First-principles data

When cubic ScAgCuMg (F-43m, no. 216) is calculated with r2SCAN+rVV10, the density of states within about 0.2 eV of the Fermi level is 0.600 states/eV per atom and the mean Fermi velocity is 5.687 10⁵ m/s.